Calculated properties

Within PET-OMAD-S (machine-learned potential), CdBr₃ (No. 5) is found to have a formation enthalpy of -0.73 eV atom⁻¹.
ordered Al₀.₇₅Ga₀.₂₅ (No. 221) was studied in MACE-MPA-0 (machine-learned potential), where its Hill shear modulus equals 20.30 GPa, its Young's modulus E in the Hill approximation equals 55.97 GPa, its C11 equals 101.8 GPa, its C12 equals 64.62 GPa, its C44 equals 21.53 GPa and its VRH Poisson's ratio equals 0.379.
CrCu3 (I4/mmm) was studied in r²SCAN, where its K0 equals 139 GPa.
C₁₂H₁₂Cl₄N₂Ni (No. 2) (on the lattice of C12H12Cl4N2Pd) was studied in r2SCAN+rVV10, where its conduction-band effective mass equals 1.04 m_0.